{"formula": "Sc₂Pt₂Ni₂ZnIn", "sg": "P4̄m2, No. 115", "xc": "HSE", "remark": "doubtful: the cell and its end members may not have kept one structure", "energy of mixing from ScPtNiZn and ScPtNiIn in the I-4m2 structure [meV/atom]": 27.00}